Crystal  Symmetry  Case  Method  Result  observed
CuMn(TeO3)2  P21/c  -  r²SCAN  E_f -1.2 eV/atom  -
K2Pt4B  I4/mmm  -  r²SCAN  E_f -0.3 eV/atom  -
Fe3Al  P63/mmc  -  r²SCAN  largest atom-resolved magnetic moment 2.60 μB; magnetisation μ_0M 1.75 T; absolute DOS spin polarization at E_F 23 %; lowest energy among non-FM spin configurations, referenced to FM 55 meV per magnetic atom  Fe3Al (Fm-3m): ordered moment = 2.14 μB (for Fe, Fe I site); Fe3Al (phase not stated): saturation magnetisation = 1.4 T (13 wt% Al)
CuNb4N5  P-6m2  no spin  r²SCAN  E_f -1.0 eV/atom  -
Cs3PO3Se  P21/m  -  G0W0@r2SCAN  computed E_g,dir − E_g (G0W0, no excitonic effects) 0.00 eV  -
K2Zn3Te4  C222  -  HSEsol  computed E_gap 2.2 eV  -
FeH2B2O5  Cm  -  r2SCAN+U  V/N 8 Å^3/atom  -
NaBeAs  P4/nmm  -  an optimally tuned hybrid with spin-orbit coupling  computed E_gap 2.1 eV  -